Calculated properties

The (110) face of tetragonal AlPtCoIr (P4mm) (3.9 Å thick film) was studied in HISS, where its electronic DOS in a window of about ±0.2 eV centered on the Fermi energy equals 0.265 states/eV per atom and its maximum atom-resolved spin moment equals 2.135 μ_B.
The (001) face of orthorhombic PdScY (Pnma) (16.6 Å thick film) was studied in MS1, where its electronic DOS in a window of about ±0.2 eV centered on the Fermi energy equals 1.175 states/eV per atom.